Calculated properties

SCAN run on cubic perovskite TiLaO3 finished: calculated band gap = 0.00 eV [measured: TiLaO3 (phase not stated): band gap 0.2 eV (antiferromagnetic insulating state, below 125 K)]
PBEsol+SOC run on hafnium platinum carbide (Hf2Pt6C) (space group Fm-3m), on the lattice of Hf2Rh6C finished: calculated band gap = 0.00 eV
LAK run on scandium indium aluminum nitride (Sc3InAlN5) (space group R3m), -1.5% biaxial strain in the (10-10) plane finished: calculated band gap = 1.47 eV
HSE run on Pb6Cd4Se4TeS5 (space group Pm) finished: calculated band gap = 0.85 eV
CAM-B3LYP run on Ca8BiAsTe4Br2 (space group C222) finished: calculated band gap = 4.02 eV
DD-RSH-CAM run on ZrP2O6H2 (space group P-3m1) finished: calculated band gap = 8.27 eV
HISS run on Mn2Pt10AsP (space group I4/mmm), spins alternating (101) planes finished: calculated band gap = 0.00 eV
HSE run on SC16 gallium arsenide, +2.4% biaxial strain in the (001) plane finished: calculated band gap = 0.00 eV [measured: unstrained GaAs (sphalerite, F-43m): band gap 1.43 eV (at Γ)]
HSE run on tungsten niobium oxide (WNbO4) (space group I4_1md) finished: calculated band gap = 0.00 eV
DD-RSH-CAM run on CaGe2O5 (space group P-1) finished: calculated band gap = 6.34 eV
vdW-DF-C09 run on InAs2Al2P5 (space group C2221) finished: calculated band gap = 0.39 eV
HSE run on face-centered cubic iridium, +4.5% shear strain between [110] and [001] finished: calculated band gap = 0.00 eV [measured: unstrained Ir (fcc, Fm-3m): band gap 0 eV (a metal, no gap)]
HSE run on intermetallic TiWIr6 (space group P-6m2) finished: calculated band gap = 0.00 eV
HSE run on ZnSnSCl2 (space group Cmcm), -0.8% uniaxial strain along [001] finished: calculated band gap = 3.09 eV
GGA-PBEsol run on silver copper iodide (AgCu2I4) (space group P-42m), +2% biaxial strain in the (110) plane, other dimensions held finished: calculated band gap = 0.00 eV
rVV10 run on n-decane (C10H22), at 1.5 GPa finished: calculated band gap = 6.52 eV